r2SCAN+rVV10 run on O3 adsorbed on bare Cu2O(111), coverage 0.81 per nm², intact (remark: the gap nearly closes, so it's sensitive to the cell and method; distant slab atoms move, so it may depend on the cell's size; the surface is metastable, as it has a lower form) finished: largest change in oxygen-oxygen bond length on adsorption = 0.128 Å